| Formula | Symmetry | Theory | Reflectance (555 nm) [%] |
|---|---|---|---|
| trigonal Mg₈Ti₃TaCO₇N₄ | No. 156 | r2SCAN meta-GGA | 11 |